Task: estimate the learned potential, on a structure that it relaxed and DFT didn't result for the (131) surface of Mn5B6 in Cmmm (slab: large).
Answer: adsorption energy of H by a learned potential, on a structure that it relaxed and DFT didn't -0.54 eV, adsorption energy of Cl by a learned potential, on a structure that it relaxed and DFT didn't -0.99 eV and adsorption energy of H less that of Cl by a learned potential, on a structure that it relaxed and DFT didn't 0.44 eV